We ran harmonic transition-state theory on r²SCAN+rVV10//rev-vdW-DF2 on H loss from adsorbed CH3CH(CH3)OH to give CH3C(CH3)OH* and H* on Mo(110) after preadsorption of 2.3 C5H5 per nm² (1.75 nm² cell) (remark: the same calculation in rev-vdW-DF2 missed its lab check on clean surfaces' barriers; any barrier to entering the layer is left out; may be too fast, as any rise to the separated fragments isn't counted) and found that its log10 of the reactive uptake coefficient at 300 °C, excluding site blocking by the layer is -4.4.

We ran harmonic transition-state theory on RPBE//rev-vdW-DF2 on the surface reaction HCOOH* → CHOH* + O* over Ru(10-15) in the presence of 1.8 adsorbed acac groups per nm² (1.69 nm² cell, acac: acetylacetonate) (remark: the barrier may be far too high, as the path may not begin at the reactant's lowest pose; the barrier may be too low, as DFT didn't follow the whole path; any barrier to entering the layer is left out) and found that its log10 of the reactive uptake coefficient at 300 °C, excluding site blocking by the layer is -10.8.

We ran harmonic transition-state theory on rev-vdW-DF2 on the reaction Ir(EtCp)(CO)2* → Ir(CO)2* + (EtCp)* on Ir(111) precovered with 5.6 NH per nm² (1.61 nm² cell) (remark: this method missed its lab check on clean surfaces' barriers; the layer has a lower arrangement that the search missed; the barrier may be too high, as the path starts above the reactants' lowest state; the layer rearranges into a higher form than its reference, and a lower one may exist; the search may have missed a lower arrangement of the layer; no saddle, and the path may rise further; may be too fast, as any rise to the separated fragments isn't counted) and found that its log10 of the reactive uptake coefficient at 300 °C, excluding site blocking by the layer is 0.0.

When the reaction Rh(MeCp)(chd)* → Rh(chd)* + (MeCp)* on Rh(211) precovered with 7.3 CO per nm² (1.78 nm² cell, chd: 1,3-cyclohexadiene) is calculated with harmonic transition-state theory on RPBE//rev-vdW-DF2 (remark: may be too fast, as any rise to the separated fragments isn't counted), the log10 of the reactive uptake coefficient at 300 °C, excluding site blocking by the layer is -29.8.